{"compound": "MoSi2", "space_group": "I4/mmm", "system": "C11b structure, under a constant hydrostatic tension of 2 GPa, in tension along [100], other stresses relaxed, stress and strain counted from the hydrostatic state", "method": "DFT-r2SCAN", "remark": "past the first instability in r2SCAN", "distance between the Si-Si neighbours that the load stretches most (at 15% tensile strain) [Å]": 2.764, "distance between the Si-Si neighbours that the load stretches most (at 16.6% tensile strain) [Å]": 2.778, "distance between the Si-Si neighbours that the load stretches most (at 17.5% tensile strain) [Å]": 2.786, "distance between the Si-Si neighbours that the load stretches most (at 18.1% tensile strain) [Å]": 2.791, "distance between the Si-Si neighbours that the load stretches most (at 18.8% tensile strain) [Å]": 2.795, "distance between the Si-Si neighbours that the load stretches most (at 20% tensile strain) [Å]": 2.802}
{"compound": "Si", "space_group": "Fd-3m", "system": "one-dimensional strain normal to (100), laterally clamped", "method": "DFT-r2SCAN", "distance between the Si-Si neighbours that the load stretches most (at 15% tensile strain) [Å]": 2.479, "distance between the Si-Si neighbours that the load stretches most (at 18% tensile strain) [Å]": 2.505, "distance between the Si-Si neighbours that the load stretches most (at 21% tensile strain) [Å]": 2.531, "distance between the Si-Si neighbours that the load stretches most (at 24% tensile strain) [Å]": 2.558, "distance between the Si-Si neighbours that the load stretches most (at 27% tensile strain) [Å]": 2.585, "distance between the Si-Si neighbours that the load stretches most (at 30% tensile strain) [Å]": 2.612}